First-principles data

(101)-oriented alpha-cristobalite SiO$_{2}$ with 4.9 Q3 Si-OH surface sites per nm², band of the C-C stretch of CH bonded to two C and Hf (mixed with the bend of CH bonded to two C and Hf; the 2nd highest in wavenumber of 3 such; 6 modes per cell) at the reacting site after the step O-H* + Hf(MeCp)2Me(OMe) → O-Hf(MeCp)2Me* + MeOH, lateral cell size 1.6 nm²
functional: r2SCAN+rVV10
remark: the product may have lower forms
mean bond distance of the stretching bonds: 1.416 Å
Cartesian interatomic force constant along the bond: 28.9 eV/Å²
fraction of the band's vibrational character from the assigned motion: 62 %

substrate-free HfO$_{2}$ film with a thickness of 5 cation layers, cut parallel to the (111) plane of the polar Pca21 crystal, polar along c, peroxide formed by adding 4 O to each face of the 45 Å² cell
functional: PBEsol on r2SCAN+rVV10 geometries
remark: not checked against measurements; the relaxation didn't fully converge; unsure, as the film's gap is nearly or fully closed in r2SCAN+rVV10; without spin, though a triplet is lower in r2SCAN+rVV10; includes the effect of the field from its faces' net charge
surface excess energy per unit area relative to the parent crystal and gaseous O$_{2}$ at 0 K, averaged over both sides: 1.948 J m-2
energy above the monoclinic bulk (space group P21/c), with O$_{2}$ referenced to the free molecule at 0 K: 606.1 meV per cation
oxygen adsorption energy E$_{ads}$ per adatom in the peroxo configuration, with respect to the clean film and O$_{2}$ (exothermic if negative): 0.369 eV